DFT results

Q: What does r2SCAN+rVV10 give for the reaction MoCl5 → MoCl4* + Cl* at a full inhibitor layer of methanesulfonic acid (bound by MeSO3H + OH* → CH3SO3* + H2O; 3.6 per nm²) on a-Al2O3 with a surface OH coverage of 7.2 per nm² (1.11 nm² cell) (remark: one patch of a glass that a learned potential made; the slab has a lower form)?
A: The atoms-in-molecules (AIM) charge of the reacting Al atom at the transition state is 2.59 e, the atoms-in-molecules (AIM) charge of the reacting O atom at the transition state is -1.30 e, the atoms-in-molecules (AIM) charge of the reacting Mo atom at the transition state is 2.17 e and the atoms-in-molecules (AIM) charge of the reacting Cl atom at the transition state is -0.77 e.

Task: estimate the r2SCAN+rVV10 result for the reaction H* + H* → H2(g) (recombinative desorption) at two bonded surface atoms (Al-H and N-H) on AlN (10-10) surface, otherwise clean (1.23 nm² cell).
Answer: Bader partial charge of the reacting aluminum atom at the transition state 2.49 e and Bader partial charge of the reacting nitrogen atom at the transition state -2.30 e

Task: estimate the r2SCAN+rVV10 result for the ligand transfer F* + SiHCl(CH3)2 → Cl* + SiHF(CH3)2, which hands Cl to a top Al atom (originally bonded to 5 F) on AlF3 (amorphous) (1.39 nm² cell) (remark: one site of one small amorphous model).
Answer: atomic charge of the reacting Al atom at the transition state from Bader analysis 2.63 e, atomic charge of the reacting F atom at the transition state from Bader analysis -0.90 e, atomic charge of the reacting Si atom at the transition state from Bader analysis 2.91 e and atomic charge of the reacting Cl atom at the transition state from Bader analysis -0.77 e